Computed values

At the PBEsol level, B1 scandium mononitride (at 10 GPa) shows a density of states within about 0.2 eV of the Fermi level of 0.035 states/eV per atom.
At the rSCAN level, Sc$_{3}$BPb (Pm$\bar{3}$m, no. 221) (+1.5% shear strain between [110] and [001]) shows a density of states within about 0.2 eV of the Fermi level of 0.223 states/eV per atom, an energy relative to the unstrained cell of 0.904 meV/atom and a shear stress of 0.978 GPa.
At the PBE+SOC level, a 2D sheet of MoReS$_{2}$Se$_{2}$ (+0.5% biaxial strain in its plane) shows a density of states within about 0.2 eV of the Fermi level of 0.536 states/eV per atom.
According to PBE, rocksalt yttrium monophosphide (Fm$\bar{3}$m, no. 225) has a density of states within about 0.2 eV of the Fermi level of 0.106 states/eV per atom, a Drude plasma energy (mean over directions) of 2.232 eV and a resistivity times mean free path, ρλ (mean over directions) of 66.23 10⁻¹⁶ Ω m².
At the PBE level, NiTi$_{2}$S$_{2}$Se$_{2}$ (Cm, no. 8) (-3% uniaxial strain along [100], other dimensions held) shows a density of states within about 0.2 eV of the Fermi level of 0.373 states/eV per atom.
According to PBE, PbSiCSn (P3m1, no. 156) has a density of states within about 0.2 eV of the Fermi level of 0.315 states/eV per atom and a mean Fermi velocity of 7.661 10⁵ m/s.
At the r2SCAN+rVV10 level, tin tungsten selenide (SnWSe$_{4}$) (P3m1, no. 156) (at 4 GPa) shows a density of states within about 0.2 eV of the Fermi level of 0.213 states/eV per atom.
At the r2SCAN level, ordered Hf$_{0.6}$Zr$_{0.4}$N (R$\bar{3}$m, no. 166) (-2% uniaxial strain along [1-100]) shows a density of states within about 0.2 eV of the Fermi level of 0.314 states/eV per atom, an energy relative to the unstrained cell of 5.489 meV/atom and a uniaxial stress, positive in tension of -7.634 GPa.
At the PBE level, cubic perovskite barium ruthenate (at 4 GPa) shows a density of states within about 0.2 eV of the Fermi level of 0.636 states/eV per atom, a spin polarisation near the Fermi level of 1.24 % and a largest spin moment on one atom of 0.740 μB.
At the r2SCAN level, Ru$_{2}$PtNi intermetallic (P4/mmm, no. 123) (on the lattice of Fe2PtNi) shows a density of states within about 0.2 eV of the Fermi level of 0.974 states/eV per atom, a mean Fermi velocity of 4.313 10⁵ m/s, a spin polarisation near the Fermi level of 0.82 % and a largest spin moment on one atom of 0.850 μB.
At the r2SCAN level, ordered Si$_{1.5}$Ge$_{0.5}$C (P3m1, no. 156) shows a density of states within about 0.2 eV of the Fermi level of 0.230 states/eV per atom.
According to PBEsol, Ni3Cu3Sn2 (Pmm2) (+2% biaxial strain in the (100) plane) has a density of states within about 0.2 eV of the Fermi level of 0.530 states/eV per atom, an energy relative to the unstrained cell of 6.800 meV/atom and a mean in-plane stress, positive in tension of 4.191 GPa.